Relaxed structures from a DFT study of Sc on Zr's site next to Sc on Zr's site in ZrO2 (P21/c)

They can include metastable forms and reference structures, such as a clean host or a free molecule. Learned potentials proposed many of the starting structures, and made any amorphous part.

A periodic cell (O96Sc2Zr46), relaxed in HSE06:
144
Lattice="-4.2653 -10.3944 -5.2491 4.2653 -10.3944 5.2491 -11.1837 5.1972 5.2491" pbc="T T T"
Zr -3.369 -10.185 -3.721
O -4.925 -9.064 -2.756
O -4.479 -11.733 -2.505
O -4.471 -6.535 -2.497
O -2.575 -14.652 -1.851
O -7.751 -9.489 -1.851
O -2.607 -9.489 -1.828
O -2.618 -4.303 -1.834
Zr -6.07 -10.622 -1.558
Zr -6.041 -5.422 -1.521
Zr -3.798 -13.217 -1.108
Zr -8.947 -8.017 -1.098
Zr -3.811 -8.013 -1.092
O -2.093 -17.27 -0.779
O -7.268 -12.094 -0.787
O -7.243 -6.902 -0.775
O -2.109 -6.918 -0.774
O -2.15 -12.026 -0.709
O -12.426 -6.859 -0.749
O -5.387 -9.145 -0.152
O -0.212 -19.523 -0.133
O -5.365 -14.322 -0.133
O -0.243 -14.309 -0.111
O -10.514 -9.131 -0.13
O -0.237 -9.124 -0.11
O -10.534 -3.953 -0.124
O -5.37 -3.953 -0.114
O -0.217 -3.933 -0.128
O -4.948 -11.669 0.095
O -10.075 -6.479 0.118
O -4.917 -6.477 0.122
O -3.059 -13.844 0.818
O -8.168 -8.713 0.782
O -13.335 -3.523 0.77
O -8.206 -3.521 0.79
O -3.038 -3.5 0.781
O -3.091 -8.689 0.875
Zr -1.327 -17.969 1.093
Zr -6.514 -12.798 1.098
Zr -11.643 -7.582 1.097
Zr -6.476 -7.573 1.11
Zr -1.351 -7.589 1.126
Zr -11.66 -2.394 1.086
Zr -6.504 -2.378 1.085
Zr -1.34 -2.389 1.088
Zr -1.375 -12.7 1.162
Zr -4.309 -10.253 1.423
Zr -4.225 -15.354 1.532
Zr 0.884 -15.36 1.527
Zr -9.383 -10.177 1.526
Zr 0.883 -10.172 1.545
Zr -9.416 -4.98 1.522
Zr -4.257 -4.971 1.525
Zr 0.898 -4.988 1.523
Zr -4.244 0.23 1.507
O -2.528 -16.482 1.834
O -7.669 -11.288 1.844
O -7.727 -6.117 1.839
O -2.547 -6.087 1.836
O -2.54 -0.903 1.826
O -12.872 -6.142 1.878
O -7.742 -0.947 1.856
O -2.603 -11.184 1.957
O -5.822 -14.264 2.491
O -0.686 -14.245 2.51
O -10.947 -9.064 2.504
O -5.661 -9.074 2.514
O -0.666 -9.041 2.52
O -10.985 -3.856 2.51
O -0.653 -3.862 2.49
O -5.826 -3.845 2.504
O -5.809 1.353 2.489
O -5.348 -16.916 2.735
O -10.503 -11.725 2.745
O -5.339 -11.723 2.736
O -0.204 -11.725 2.748
O -5.408 -6.485 2.717
O -10.508 -1.316 2.734
O -10.526 -6.53 2.755
O -0.212 -6.519 2.75
O -5.382 -1.306 2.752
O -8.56 1.042 3.22
O -8.616 -14.69 3.382
O -3.497 -14.727 3.419
O -8.598 -9.472 3.406
O 1.684 -9.483 3.403
O -8.647 -4.276 3.403
O -3.492 -4.28 3.399
Zr -6.929 -15.827 3.717
Zr -12.07 -10.609 3.732
Zr -6.891 -10.589 3.736
Zr -12.088 -5.415 3.738
Zr -6.957 -5.402 3.715
Zr -1.801 -5.416 3.716
Zr -12.112 -0.221 3.73
Zr -6.936 -0.202 3.694
Sc -1.719 -10.64 3.822
Zr -9.828 -13.214 4.136
Zr 0.476 -8.023 4.139
Sc -4.789 -7.848 4.15
Zr -4.711 -2.81 4.138
Zr -9.837 2.379 4.136
Zr -4.656 -13.215 4.155
Zr 0.441 -13.197 4.152
Zr -9.847 -8.016 4.157
Zr -9.848 -2.812 4.163
O -3.601 -9.537 4.381
O -2.942 -12.184 4.458
O -8.129 -12.081 4.453
O 2.169 -12.098 4.452
O -8.148 -6.888 4.47
O -2.973 -6.876 4.477
O -8.174 -1.629 4.483
O -6.27 -3.923 5.122
O -6.257 -9.122 5.187
O -1.032 -9.108 5.152
O -10.936 -11.653 5.367
O -5.813 -11.688 5.358
O -0.629 -11.674 5.399
O -10.975 -6.455 5.382
O -5.821 -6.452 5.375
O -0.624 -6.449 5.377
O -10.968 -1.265 5.371
O -5.807 -1.266 5.371
O -10.949 3.927 5.368
O -3.693 -8.995 5.718
O -9.087 -8.698 6.037
O 1.266 -8.701 6.032
O -9.078 -3.496 6.024
O -3.925 -3.527 6.022
O -9.038 1.632 5.969
Zr -7.386 -7.584 6.348
Zr -2.128 -7.543 6.302
Zr -7.379 -2.368 6.347
Zr -5.198 -10.239 6.766
Zr -5.138 -4.99 6.77
O -8.587 -11.301 7.09
O -3.471 -6.212 7.098
O -8.582 -6.09 7.087
O -8.587 -0.913 7.114
O -6.69 -3.863 7.743
O -6.715 -9.077 7.768
O -6.251 -6.539 7.991
Zr -7.815 -5.421 8.968

A periodic cell (O96Sc2Zr46, charge -2), relaxed in HSE06:
144
Lattice="-4.2653 -10.3944 -5.2491 4.2653 -10.3944 5.2491 -11.1837 5.1972 5.2491" pbc="T T T"
Zr -3.396 -10.162 -3.742
O -4.93 -9.075 -2.717
O -4.48 -11.73 -2.498
O -4.442 -6.513 -2.482
O -2.606 -14.688 -1.837
O -7.766 -9.505 -1.823
O -2.591 -9.486 -1.842
O -2.603 -4.312 -1.834
Zr -6.035 -5.433 -1.553
Zr -6.039 -10.601 -1.534
Zr -3.811 -13.213 -1.106
Zr -8.957 -8.015 -1.099
Zr -3.816 -8.015 -1.122
O -2.107 -17.282 -0.804
O -7.249 -12.102 -0.791
O -2.105 -12.089 -0.791
O -12.389 -6.906 -0.797
O -7.253 -6.901 -0.784
O -2.091 -6.908 -0.793
O -0.196 -19.541 -0.107
O -5.377 -14.321 -0.133
O -0.243 -14.323 -0.122
O -10.525 -9.134 -0.123
O -5.386 -9.125 -0.112
O -0.222 -9.13 -0.125
O -10.517 -3.936 -0.124
O -5.373 -3.931 -0.123
O -0.226 -3.946 -0.124
O -4.923 -11.651 0.122
O -10.068 -6.461 0.124
O -4.922 -6.466 0.125
O -3.052 -13.875 0.788
O -8.202 -8.688 0.797
O -3.052 -8.695 0.786
O -13.322 -3.508 0.789
O -8.196 -3.49 0.795
O -3.046 -3.504 0.795
Sc -1.345 -17.998 1.069
Zr -6.491 -12.782 1.095
Zr -1.336 -12.771 1.099
Zr -11.649 -7.571 1.1
Zr -6.49 -7.576 1.097
Zr -1.339 -7.584 1.098
Zr -11.644 -2.379 1.091
Zr -6.48 -2.379 1.093
Zr -1.336 -2.359 1.075
Zr -4.212 -15.39 1.53
Zr 0.877 -15.402 1.518
Zr -9.406 -10.176 1.53
Zr -4.252 -10.171 1.525
Zr 0.923 -10.175 1.546
Zr -9.399 -4.977 1.525
Zr -4.25 -4.976 1.517
Zr 0.903 -4.975 1.524
Zr -4.237 0.239 1.515
O -2.534 -16.471 1.844
O -7.69 -11.288 1.83
O -2.549 -11.29 1.835
O -12.837 -6.091 1.833
O -7.691 -6.089 1.834
O -2.546 -6.1 1.832
O -7.691 -0.89 1.826
O -2.546 -0.897 1.843
O -5.813 -14.259 2.501
O -0.667 -14.252 2.495
O -10.964 -9.05 2.503
O -5.824 -9.059 2.505
O -0.692 -9.064 2.496
O -10.959 -3.86 2.501
O -5.82 -3.868 2.5
O -0.67 -3.865 2.497
O -5.823 1.337 2.501
O -5.36 -16.929 2.748
O -10.512 -11.719 2.741
O -5.364 -11.731 2.747
O -0.22 -11.728 2.745
O -10.506 -6.526 2.748
O -5.365 -6.535 2.745
O -0.215 -6.532 2.742
O -10.506 -1.333 2.747
O -5.373 -1.344 2.749
O -8.632 -14.696 3.416
O -3.485 -14.69 3.423
O -8.641 -9.503 3.416
O -3.499 -9.501 3.417
O 1.639 -9.495 3.401
O -8.637 -4.303 3.416
O -3.492 -4.306 3.412
O -8.644 0.901 3.412
Zr -6.936 -15.807 3.716
Zr -12.086 -10.636 3.743
Zr -6.94 -10.624 3.728
Zr -1.777 -10.607 3.721
Zr -12.088 -5.414 3.718
Zr -6.931 -5.421 3.726
Zr -1.776 -5.42 3.719
Zr -12.085 -0.222 3.722
Zr -6.938 -0.217 3.717
Zr -4.687 -13.215 4.147
Zr -9.866 2.41 4.147
Zr -9.882 -13.228 4.17
Zr 0.491 -13.204 4.151
Zr -9.846 -8.019 4.158
Zr -4.7 -8.017 4.155
Zr 0.492 -8.03 4.159
Zr -9.841 -2.818 4.152
Zr -4.686 -2.821 4.152
O -8.129 -12.105 4.456
O -2.983 -12.095 4.458
O 2.168 -12.113 4.469
O -8.133 -6.908 4.45
O -2.992 -6.898 4.455
O -8.13 -1.703 4.451
O -6.262 -9.138 5.129
O -1.138 -9.127 5.122
O -6.263 -3.935 5.124
O -10.926 -11.649 5.349
O -5.798 -11.66 5.371
O -0.654 -11.652 5.37
O -10.957 -6.466 5.369
O -5.81 -6.461 5.363
O -0.669 -6.451 5.371
O -10.948 -1.27 5.371
O -5.802 -1.264 5.371
O -10.92 3.895 5.398
O -9.091 -8.702 6.037
O -3.937 -8.685 6.04
O 1.188 -8.694 6.038
O -9.076 -3.488 6.032
O -3.933 -3.496 6.039
O -9.075 1.697 6.037
Zr -2.221 -7.571 6.343
Zr -7.39 -7.561 6.368
Zr -7.367 -2.379 6.356
Zr -5.138 -10.168 6.779
Zr -5.156 -4.984 6.797
O -8.567 -11.29 7.078
O -8.585 -6.103 7.064
O -3.422 -6.088 7.079
O -8.573 -0.894 7.079
O -6.688 -3.838 7.743
O -6.713 -9.061 7.754
O -6.222 -6.537 7.976
Sc -7.827 -5.402 8.961

A periodic cell (O96Sc2Zr46), relaxed in DD-r2SCAN (20.6% exact exchange):
144
Lattice="-4.2734 -10.3983 -5.2344 4.2734 -10.3983 5.2344 -11.1317 5.1992 5.2344" pbc="T T T"
Zr -3.377 -10.194 -3.708
O -4.93 -9.066 -2.739
O -4.47 -11.741 -2.5
O -4.463 -6.539 -2.493
O -2.593 -14.678 -1.822
O -7.756 -9.518 -1.821
O -2.624 -9.514 -1.801
O -2.635 -4.328 -1.805
Zr -6.058 -10.62 -1.549
Zr -6.03 -5.418 -1.513
Zr -3.796 -13.216 -1.1
Zr -8.927 -8.014 -1.092
Zr -3.807 -8.01 -1.087
O -2.074 -17.3 -0.794
O -7.235 -12.123 -0.803
O -12.38 -6.878 -0.758
O -7.207 -6.929 -0.791
O -2.09 -6.943 -0.789
O -2.134 -12.05 -0.717
O -0.222 -19.532 -0.123
O -5.36 -14.331 -0.124
O -0.254 -14.314 -0.099
O -10.492 -9.136 -0.12
O -5.381 -9.149 -0.141
O -0.245 -9.13 -0.101
O -10.513 -3.956 -0.115
O -5.363 -3.957 -0.105
O -0.225 -3.937 -0.119
O -4.929 -11.67 0.092
O -10.038 -6.479 0.116
O -4.896 -6.476 0.119
O -3.068 -13.825 0.841
O -8.159 -8.693 0.804
O -13.311 -3.504 0.788
O -8.197 -3.497 0.809
O -3.046 -3.475 0.804
O -3.094 -8.671 0.892
Zr -1.319 -17.98 1.093
Zr -6.49 -12.807 1.098
Zr -11.604 -7.589 1.098
Zr -6.451 -7.582 1.111
Zr -1.343 -7.598 1.126
Zr -11.621 -2.4 1.087
Zr -6.479 -2.383 1.083
Zr -1.332 -2.394 1.088
Zr -1.366 -12.712 1.164
Zr -4.29 -10.258 1.423
Zr -4.209 -15.365 1.531
Zr 0.885 -15.37 1.527
Zr -9.352 -10.185 1.524
Zr 0.884 -10.181 1.544
Zr -9.384 -4.985 1.521
Zr -4.241 -4.978 1.523
Zr 0.899 -4.995 1.522
Zr -4.229 0.224 1.506
O -2.496 -16.462 1.811
O -7.623 -11.268 1.82
O -7.681 -6.096 1.816
O -2.513 -6.063 1.809
O -7.696 -0.925 1.832
O -2.508 -0.877 1.803
O -2.578 -11.17 1.945
O -12.816 -6.126 1.861
O -5.804 -14.266 2.493
O -0.682 -14.248 2.513
O -10.916 -9.065 2.507
O -5.64 -9.078 2.52
O -0.664 -9.045 2.524
O -10.953 -3.857 2.512
O -0.651 -3.862 2.493
O -5.808 -3.845 2.505
O -5.79 1.357 2.489
O -5.317 -16.923 2.724
O -10.456 -11.731 2.734
O -5.304 -11.728 2.728
O -0.188 -11.73 2.739
O -10.479 -6.534 2.745
O -5.374 -6.492 2.708
O -0.194 -6.525 2.74
O -10.462 -1.321 2.726
O -5.349 -1.309 2.74
O -8.535 1.026 3.231
O -3.493 -14.757 3.434
O -8.595 -14.715 3.391
O -8.578 -9.497 3.418
O 1.674 -9.51 3.419
O -8.624 -4.299 3.415
O -3.488 -4.308 3.413
Zr -6.895 -15.827 3.711
Zr -12.022 -10.607 3.726
Zr -6.858 -10.588 3.728
Zr -12.038 -5.412 3.731
Zr -6.919 -5.401 3.708
Zr -1.781 -5.414 3.707
Zr -12.061 -0.217 3.722
Zr -6.901 -0.197 3.686
Sc -1.699 -10.637 3.812
Zr -9.787 -13.214 4.127
Zr -4.628 -13.214 4.145
Zr 0.454 -13.196 4.144
Zr 0.487 -8.022 4.13
Sc -4.755 -7.855 4.138
Zr -4.684 -2.807 4.129
Zr -9.796 2.384 4.128
Zr -9.807 -8.013 4.15
Zr -9.807 -2.809 4.154
O -2.899 -12.208 4.425
O -8.075 -12.106 4.425
O 2.196 -12.127 4.423
O -3.6 -9.574 4.414
O -8.093 -6.912 4.441
O -2.93 -6.91 4.438
O -8.12 -1.648 4.456
O -1.02 -9.115 5.144
O -6.241 -3.927 5.116
O -6.23 -9.125 5.176
O -10.878 -11.653 5.349
O -5.773 -11.692 5.341
O -0.601 -11.675 5.379
O -10.916 -6.455 5.365
O -5.775 -6.455 5.356
O -0.597 -6.449 5.358
O -10.91 -1.263 5.355
O -5.763 -1.264 5.353
O -10.891 3.932 5.351
O -3.68 -8.97 5.729
O -9.055 -8.679 6.043
O 1.263 -8.676 6.042
O -9.046 -3.475 6.03
O -3.907 -3.507 6.027
O -9.004 1.652 5.974
Zr -7.34 -7.592 6.333
Zr -2.095 -7.55 6.286
Zr -7.333 -2.373 6.333
Zr -5.154 -10.245 6.741
Zr -5.101 -4.996 6.753
O -8.521 -11.285 7.055
O -3.424 -6.199 7.062
O -8.515 -6.07 7.051
O -8.521 -0.892 7.081
O -6.65 -3.863 7.731
O -6.672 -9.079 7.752
O -6.197 -6.543 7.966
Zr -7.758 -5.418 8.947

A periodic cell (O96Sc2Zr46, charge -2), relaxed in DD-r2SCAN (20.6% exact exchange):
144
Lattice="-4.2734 -10.3983 -5.2344 4.2734 -10.3983 5.2344 -11.1317 5.1992 5.2344" pbc="T T T"
Zr -3.405 -10.17 -3.731
O -4.936 -9.075 -2.703
O -4.471 -11.736 -2.496
O -4.435 -6.52 -2.481
O -2.625 -14.718 -1.808
O -7.77 -9.533 -1.795
O -2.61 -9.514 -1.813
O -2.622 -4.338 -1.805
Zr -6.028 -10.599 -1.527
Zr -6.023 -5.43 -1.548
Zr -3.807 -13.212 -1.101
Zr -8.938 -8.013 -1.094
Zr -3.813 -8.013 -1.117
O -2.085 -17.314 -0.822
O -7.215 -12.13 -0.807
O -2.086 -12.118 -0.807
O -12.342 -6.932 -0.812
O -7.22 -6.927 -0.8
O -2.072 -6.935 -0.81
O -0.206 -19.549 -0.099
O -5.371 -14.329 -0.124
O -0.251 -14.331 -0.114
O -10.504 -9.139 -0.115
O -5.38 -9.131 -0.103
O -0.231 -9.136 -0.116
O -10.496 -3.939 -0.116
O -5.367 -3.936 -0.115
O -0.234 -3.949 -0.115
O -4.902 -11.654 0.117
O -10.032 -6.461 0.119
O -4.902 -6.467 0.12
O -3.06 -13.856 0.81
O -8.194 -8.667 0.817
O -3.059 -8.674 0.807
O -13.299 -3.485 0.809
O -8.187 -3.467 0.815
O -3.054 -3.479 0.815
Sc -1.336 -18.01 1.068
Zr -6.469 -12.792 1.094
Zr -1.328 -12.78 1.098
Zr -11.612 -7.579 1.099
Zr -6.468 -7.583 1.097
Zr -1.331 -7.592 1.097
Zr -11.606 -2.385 1.09
Zr -6.457 -2.384 1.092
Zr -1.328 -2.364 1.074
Zr -4.197 -15.401 1.526
Zr 0.879 -15.412 1.515
Zr -9.376 -10.185 1.528
Zr -4.237 -10.18 1.523
Zr 0.925 -10.184 1.544
Zr -9.368 -4.984 1.523
Zr -4.235 -4.983 1.514
Zr 0.903 -4.982 1.522
Zr -4.222 0.235 1.512
O -2.503 -16.454 1.817
O -7.646 -11.269 1.807
O -2.519 -11.27 1.811
O -12.779 -6.07 1.809
O -7.646 -6.067 1.81
O -2.515 -6.077 1.807
O -7.646 -0.867 1.803
O -2.517 -0.874 1.82
O -5.795 -14.262 2.502
O -0.663 -14.255 2.497
O -10.933 -9.052 2.505
O -5.807 -9.06 2.507
O -0.688 -9.064 2.498
O -10.928 -3.859 2.502
O -5.803 -3.867 2.501
O -0.667 -3.863 2.497
O -5.806 1.341 2.503
O -5.328 -16.937 2.735
O -10.465 -11.727 2.729
O -5.333 -11.737 2.734
O -0.203 -11.734 2.732
O -10.46 -6.531 2.736
O -5.333 -6.539 2.733
O -0.197 -6.536 2.73
O -10.46 -1.336 2.734
O -5.34 -1.346 2.736
O -8.612 -14.723 3.428
O -3.481 -14.722 3.435
O -8.622 -9.53 3.429
O -3.495 -9.528 3.43
O 1.63 -9.525 3.415
O -8.618 -4.329 3.43
O -3.487 -4.331 3.424
O -8.624 0.877 3.424
Zr -6.901 -15.808 3.707
Zr -12.037 -10.634 3.735
Zr -6.906 -10.623 3.72
Zr -1.758 -10.606 3.712
Zr -12.039 -5.411 3.709
Zr -6.897 -5.417 3.718
Zr -1.756 -5.416 3.71
Zr -12.036 -0.216 3.714
Zr -6.904 -0.211 3.709
Zr -4.66 -13.215 4.136
Zr 0.502 -13.202 4.14
Zr -9.804 -8.016 4.148
Zr -4.673 -8.014 4.145
Zr 0.506 -8.028 4.15
Zr -9.799 -2.813 4.142
Zr -4.66 -2.816 4.142
Zr -9.823 2.416 4.137
Zr -9.842 -13.228 4.16
O -8.074 -12.132 4.426
O -2.942 -12.123 4.427
O 2.197 -12.14 4.435
O -8.075 -6.935 4.418
O -2.951 -6.924 4.424
O -8.074 -1.728 4.42
O -6.234 -9.143 5.123
O -1.123 -9.134 5.117
O -6.234 -3.938 5.118
O -10.869 -11.65 5.331
O -0.625 -11.654 5.349
O -10.899 -6.466 5.35
O -5.767 -6.461 5.344
O -5.755 -11.662 5.351
O -0.64 -6.452 5.351
O -10.891 -1.268 5.351
O -5.759 -1.263 5.352
O -10.864 3.902 5.376
O -9.06 -8.68 6.043
O -3.92 -8.665 6.045
O 1.191 -8.672 6.044
O -9.047 -3.463 6.039
O -3.917 -3.475 6.044
O -9.044 1.722 6.043
Zr -2.191 -7.578 6.327
Zr -7.322 -2.385 6.341
Zr -7.344 -7.569 6.352
Zr -5.099 -10.177 6.762
Zr -5.119 -4.99 6.78
O -8.5 -11.27 7.04
O -8.513 -6.077 7.023
O -3.371 -6.067 7.042
O -8.504 -0.868 7.04
O -6.672 -9.062 7.741
O -6.65 -3.84 7.731
O -6.168 -6.542 7.951
Sc -7.769 -5.398 8.939

A periodic cell (O96Sc2Zr46), relaxed in r2SCAN:
144
Lattice="-4.2817 -10.4501 -5.2588 4.2817 -10.4501 5.2588 -11.1779 5.2251 5.2588" pbc="T T T"
Zr -3.387 -10.24 -3.729
O -4.948 -9.11 -2.754
O -4.479 -11.801 -2.513
O -4.472 -6.573 -2.505
O -2.602 -14.758 -1.823
O -7.782 -9.57 -1.824
O -2.632 -9.566 -1.806
O -2.643 -4.354 -1.808
Zr -6.076 -10.678 -1.556
Zr -6.047 -5.45 -1.518
Zr -3.81 -13.287 -1.109
Zr -8.958 -8.058 -1.097
Zr -3.82 -8.055 -1.096
O -2.079 -17.393 -0.807
O -7.258 -12.189 -0.816
O -7.229 -6.968 -0.799
O -2.094 -6.982 -0.801
O -12.418 -6.921 -0.773
O -2.14 -12.114 -0.726
O -0.228 -19.63 -0.125
O -5.382 -14.402 -0.127
O -0.26 -14.386 -0.101
O -10.531 -9.183 -0.121
O -5.404 -9.194 -0.144
O -0.248 -9.176 -0.103
O -10.553 -3.979 -0.117
O -5.385 -3.977 -0.108
O -0.23 -3.958 -0.123
O -4.943 -11.728 0.09
O -10.069 -6.512 0.118
O -4.909 -6.508 0.121
O -8.187 -8.732 0.814
O -13.361 -3.518 0.796
O -8.228 -3.508 0.817
O -3.061 -3.485 0.815
O -3.081 -13.887 0.851
O -3.104 -8.711 0.897
Zr -1.323 -18.066 1.098
Zr -6.513 -12.866 1.104
Zr -11.645 -7.622 1.105
Zr -6.47 -7.616 1.119
Zr -1.347 -7.632 1.131
Zr -11.664 -2.408 1.095
Zr -6.501 -2.39 1.088
Zr -1.336 -2.402 1.094
Zr -1.372 -12.768 1.172
Zr -4.309 -10.305 1.424
Zr -4.226 -15.433 1.536
Zr 0.884 -15.442 1.531
Zr -9.39 -10.231 1.529
Zr 0.884 -10.226 1.549
Zr -9.42 -5.006 1.526
Zr -4.259 -5 1.528
Zr 0.898 -5.016 1.525
Zr -4.248 0.23 1.512
O -2.505 -16.537 1.812
O -7.649 -11.318 1.821
O -7.707 -6.122 1.817
O -2.521 -6.086 1.807
O -7.718 -0.919 1.826
O -2.517 -0.874 1.803
O -12.861 -6.15 1.861
O -2.588 -11.22 1.955
O -5.83 -14.334 2.504
O -0.69 -14.316 2.522
O -10.962 -9.11 2.517
O -5.653 -9.123 2.535
O -0.676 -9.091 2.535
O -10.998 -3.876 2.522
O -5.836 -3.863 2.515
O -0.66 -3.881 2.501
O -5.816 1.368 2.502
O -5.331 -17.005 2.739
O -10.493 -11.79 2.746
O -5.321 -11.785 2.742
O -5.391 -6.527 2.723
O -10.498 -1.329 2.736
O -0.192 -11.786 2.757
O -10.516 -6.567 2.76
O -0.194 -6.559 2.751
O -5.366 -1.317 2.752
O -8.578 1.01 3.268
O -8.631 -14.794 3.412
O 1.673 -9.563 3.441
O -8.616 -9.549 3.439
O -8.66 -4.326 3.435
O -3.507 -4.339 3.438
O -3.51 -14.835 3.456
Zr -6.921 -15.909 3.73
Zr -12.067 -10.665 3.744
Zr -6.886 -10.645 3.748
Zr -12.084 -5.443 3.75
Zr -6.946 -5.435 3.727
Zr -1.79 -5.447 3.723
Zr -12.104 -0.223 3.738
Zr -6.928 -0.203 3.706
Sc -1.707 -10.696 3.837
Zr -9.829 -13.285 4.144
Zr 0.481 -8.066 4.145
Zr -4.708 -2.826 4.145
Zr -9.837 2.388 4.143
Zr -4.652 -13.283 4.161
Zr 0.449 -13.267 4.16
Zr -9.85 -8.058 4.168
Sc -4.777 -7.9 4.165
Zr -9.849 -2.827 4.169
O -2.912 -12.273 4.435
O -8.11 -12.171 4.438
O 2.2 -12.192 4.436
O -2.935 -6.964 4.439
O -3.661 -9.657 4.515
O -8.128 -6.95 4.456
O -8.149 -1.668 4.466
O -6.272 -3.951 5.139
O -6.276 -9.171 5.196
O -1.04 -9.162 5.166
O -5.802 -11.755 5.367
O -10.92 -11.711 5.374
O -0.608 -11.73 5.403
O -10.96 -6.487 5.394
O -5.797 -6.49 5.38
O -0.597 -6.476 5.381
O -10.951 -1.269 5.378
O -5.785 -1.271 5.378
O -10.933 3.952 5.375
O -3.724 -8.963 5.812
O -9.049 1.67 6.013
O -9.099 -8.717 6.078
O 1.254 -8.712 6.076
O -9.087 -3.488 6.064
O -3.931 -3.517 6.062
Zr -2.098 -7.577 6.321
Zr -7.372 -7.627 6.364
Zr -7.365 -2.381 6.364
Zr -5.179 -10.295 6.759
Zr -5.129 -5.016 6.782
O -8.56 -11.337 7.081
O -3.437 -6.219 7.082
O -8.554 -6.096 7.078
O -8.557 -0.89 7.104
O -6.707 -9.124 7.783
O -6.687 -3.882 7.765
O -6.224 -6.577 8.003
Zr -7.794 -5.451 8.989

A periodic cell (O96Sc2Zr46, charge -2), relaxed in r2SCAN:
144
Lattice="-4.2817 -10.4501 -5.2588 4.2817 -10.4501 5.2588 -11.1779 5.2251 5.2588" pbc="T T T"
Zr -3.415 -10.216 -3.751
O -4.954 -9.119 -2.719
O -4.48 -11.795 -2.508
O -4.446 -6.555 -2.494
O -2.633 -14.795 -1.812
O -7.795 -9.583 -1.799
O -2.618 -9.565 -1.817
O -2.63 -4.363 -1.809
Zr -6.041 -5.462 -1.553
Zr -6.046 -10.657 -1.533
Zr -3.821 -13.283 -1.109
Zr -8.971 -8.057 -1.101
Zr -3.827 -8.057 -1.125
O -2.091 -17.404 -0.828
O -7.24 -12.193 -0.816
O -2.092 -12.182 -0.816
O -12.385 -6.969 -0.821
O -7.244 -6.965 -0.808
O -2.078 -6.973 -0.819
O -0.212 -19.647 -0.102
O -5.393 -14.402 -0.126
O -0.255 -14.403 -0.115
O -10.545 -9.185 -0.116
O -5.402 -9.177 -0.106
O -0.234 -9.182 -0.117
O -10.537 -3.959 -0.118
O -5.39 -3.956 -0.117
O -0.238 -3.969 -0.117
O -4.916 -11.711 0.118
O -10.065 -6.492 0.121
O -4.916 -6.498 0.121
O -3.071 -13.921 0.818
O -8.224 -8.707 0.825
O -3.071 -8.714 0.816
O -13.349 -3.499 0.818
O -8.217 -3.482 0.823
O -3.066 -3.492 0.823
Sc -1.34 -18.094 1.076
Zr -6.491 -12.851 1.101
Zr -1.332 -12.839 1.106
Zr -11.653 -7.611 1.107
Zr -6.49 -7.617 1.104
Zr -1.335 -7.625 1.104
Zr -11.647 -2.392 1.097
Zr -6.479 -2.392 1.099
Zr -1.332 -2.371 1.08
Zr -4.215 -15.473 1.531
Zr 0.877 -15.484 1.52
Zr -9.413 -10.231 1.533
Zr -4.255 -10.226 1.528
Zr 0.925 -10.23 1.549
Zr -9.406 -5.004 1.528
Zr -4.254 -5.003 1.518
Zr 0.903 -5.002 1.527
Zr -4.24 0.241 1.517
O -2.513 -16.534 1.821
O -7.675 -11.322 1.811
O -2.53 -11.323 1.814
O -12.827 -6.096 1.813
O -7.675 -6.095 1.814
O -2.526 -6.104 1.81
O -7.675 -0.868 1.806
O -2.528 -0.875 1.823
O -5.822 -14.332 2.512
O -0.672 -14.325 2.507
O -10.979 -9.096 2.516
O -5.834 -9.104 2.517
O -0.696 -9.108 2.509
O -10.973 -3.877 2.512
O -5.83 -3.886 2.512
O -0.676 -3.881 2.507
O -5.833 1.348 2.513
O -5.348 -17.022 2.749
O -10.503 -11.786 2.744
O -5.352 -11.796 2.748
O -0.203 -11.794 2.746
O -10.497 -6.564 2.75
O -5.352 -6.572 2.747
O -0.198 -6.57 2.744
O -5.359 -1.353 2.75
O -10.497 -1.343 2.748
O -8.647 -14.799 3.449
O -8.657 -9.58 3.449
O 1.634 -9.577 3.436
O -3.503 -4.355 3.444
O -8.659 0.879 3.445
O -3.498 -14.798 3.456
O -3.511 -9.579 3.45
O -8.653 -4.354 3.45
Zr -6.929 -15.891 3.727
Zr -6.934 -10.681 3.739
Zr -1.766 -10.663 3.732
Zr -12.085 -5.442 3.729
Zr -6.924 -5.449 3.737
Zr -1.765 -5.448 3.73
Zr -12.082 -0.222 3.733
Zr -6.931 -0.217 3.729
Zr -12.082 -10.692 3.754
Zr -9.885 -13.299 4.178
Zr -4.684 -13.285 4.153
Zr 0.497 -13.273 4.157
Zr -9.847 -8.061 4.165
Zr -4.697 -8.059 4.162
Zr 0.501 -8.073 4.167
Zr -9.842 -2.832 4.159
Zr -4.683 -2.835 4.159
Zr -9.866 2.424 4.154
O -8.109 -12.196 4.442
O -2.958 -12.187 4.442
O -8.11 -6.972 4.435
O -2.967 -6.961 4.439
O -8.109 -1.739 4.437
O 2.2 -12.203 4.451
O -6.266 -9.189 5.145
O -1.136 -9.18 5.14
O -6.267 -3.958 5.141
O -10.912 -11.709 5.358
O -5.779 -11.719 5.378
O -0.631 -11.711 5.376
O -10.941 -6.497 5.377
O -5.791 -6.493 5.371
O -0.646 -6.484 5.377
O -10.933 -1.273 5.378
O -5.783 -1.268 5.378
O -10.908 3.925 5.4
O -9.1 -8.721 6.077
O -3.942 -8.705 6.077
O 1.19 -8.711 6.077
O -9.087 -3.478 6.072
O -3.939 -3.489 6.077
O -9.085 1.734 6.076
Zr -7.376 -7.602 6.383
Zr -2.205 -7.611 6.359
Zr -7.355 -2.392 6.372
Zr -5.128 -10.223 6.791
Zr -5.148 -5.01 6.81
O -8.539 -11.323 7.068
O -8.552 -6.105 7.054
O -3.392 -6.095 7.07
O -8.544 -0.87 7.069
O -6.709 -9.106 7.776
O -6.688 -3.859 7.766
O -6.198 -6.575 7.99
Sc -7.805 -5.431 8.983
